Simulation summary

Compound, Symmetry, System, Method, Remark, Result
rhombohedral Sn2S3Te, "R-3m, No. 166", -2% [11-20] uniaxial strain, HSE03, "doubtful: the step to a band edge, which was taken from another method's bands, may not hold here", computed minimum vertical band gap 0.464 eV
trigonal PbSiGe2, "P3m1, No. 156", -, GGA-PBE, -, mean density of states in a window of roughly ±0.2 eV centred on E_F 0.182 states/eV per atom